DFT results

With r²SCAN, we obtain for ScRuCuGa (space group F-43m) a real permittivity ε′ at 633 nm of 2.7 and an imaginary part of the dielectric constant at a wavelength of 633 nm of 12. With r²SCAN, we obtain for Sr3Cu2Ga7 (space group R-3m, #166) a real permittivity ε′ at 633 nm of -11 and an imaginary part of the dielectric constant at a wavelength of 633 nm of 18.